First-principles data

Crystal  System  Functional  Remark  Result
a-SiO₂ slab with 4.1 surface OH per nm²  (cyclopentadienyl)tris(dimethylamido)hafnium adsorbed on a full inhibitor layer of CF3COOH (bound by CF3COOH + OH* → C2O2F3* + H2O; 3.4 per nm²), less one molecule per cell,, 1.45 nm² cell, gas at 10 Pa  transition-state theory on HSE06-D3(BJ)//r2SCAN+rVV10  not checked against measurements; one patch of a glass that a learned potential made; the slab has a lower form; with estimated vibrations  log10 of the equilibrium fractional coverage by the intact molecule, ignoring reactions (250 °C) -8.7
clean (100)-oriented TiN surface  reaction [C4H9S]* + RuCpEt(CO)2 → [C4H9S]Ru(C5H5)Et(CO)* + CO (RuCpEt(CO)2 = dicarbonyl(cyclopentadienyl)(ethyl)ruthenium) at a full inhibitor layer of butanethiol (bound by BuSH → C4H9S* + ½ H2; 5.6 per nm²), 1.78 nm² cell  r2SCAN+rVV10  not checked against measurements; from a constrained structure, not a true saddle; the reference layer relaxed to a lower form  transition-state energy (relative to the separated reactants) 4.92 eV
bare (110) face of tungsten  MoO2Br2 adsorbed on a full inhibitor layer of bis(dimethylamino)dimethylsilane (bound by SiMe2(NMe2)2 → SiC4H12N* + C2H6N*; 1.3 per nm²), 1.48 nm² cell  rev-vdW-DF2//r2SCAN+rVV10  not checked against measurements  molecular adsorption energy (negative if bound) -0.96 eV
F-terminated amorphous HfO₂ (6.7 F nm⁻²)  reaction Ru(tmm)(CO)3 → Ru(tmm)(CO)2* + CO (Ru(tmm)(CO)3 = tricarbonyl(trimethylenemethane)ruthenium) at a full inhibitor layer of butanethiol (bound by BuSH + F* → C4H9S* + HF; 4.2 per nm²), less one molecule per cell,, 1.19 nm² cell, gas at 10 Pa  transition-state theory on HSE06-D3(BJ)//r2SCAN+rVV10  not checked against measurements; one patch of a glass that a learned potential made; the slab has a lower form; with estimated vibrations  log10 of the net rate per site in s⁻¹, ignoring competing reactions (150 °C) -15.1; log10 of the net rate per site in s⁻¹, ignoring competing reactions (250 °C) -12.4; log10 of the net rate per site in s⁻¹, ignoring competing reactions (350 °C) -10.5
Ru(0001)-(2×2)-O (0.25 ML, hcp sites)  reaction C3H9Si* → CH3* + C2H6Si* at a full inhibitor layer of (dimethylamino)trimethylsilane (bound by SiMe3(NMe2) → SiC3H9* + C2H6N*; 1.1 per nm²), 1.76 nm² cell  rev-vdW-DF2//r2SCAN+rVV10  r2SCAN+rVV10 missed its lab check on layers' densities and losses  activation barrier 1.04 eV
bare (111) face of copper  reaction Si(OH)(OtBu)3 → Si(OtBu)3* + OH* (Si(OH)(OtBu)3 = tris(tert-butoxy)(hydroxy)silane), 1.48 nm² cell, gas at 10 Pa  transition-state theory on r2SCAN+rVV10  this method missed its lab check on sticking probabilities; with estimated vibrations  log10 of the prefactor of the reaction from the adsorbed state in s⁻¹ (250 °C) 12.7; log10 of the rate constant of the reaction from the adsorbed state in s⁻¹ (250 °C) -0.6